First-principles data

Crystal & Case & Method & Result \\
\hline
third transition state in the aqueous cleavage of the Si-Ge bond of SiH-Ge at a corner of a ten-atom cage cut from silicon and capped with H, as on a (111) face, with Si elsewhere (a cluster model of SiGe) by water & 3 further explicit waters, in pure water, associative path; at this point: 2 H transfers & B3LYP-D4/C-PCM & Si-Ge distance (bond to the leaving group) 4.133 Å; magnitude of the imaginary frequency 860 cm-1 \\
the first transition state in the aqueous oxidation of the Si-Ge bond of Si(GeH3)2(OH)-GeH3 (a cluster model of SiGe) by H2O2 with NH3 & 3 further explicit waters, etchant at 1 mol/L, its parts already together, multistep oxidation; at this point: Si-O forms & B3LYP-D4/C-PCM & Si-Ge distance (bond to the leaving group) 2.393 Å; magnitude of the imaginary frequency 104 cm-1; Si-O distance (forming bond) 2.467 Å; angle between the forming bond and the bond to the leaving group 80 degrees \\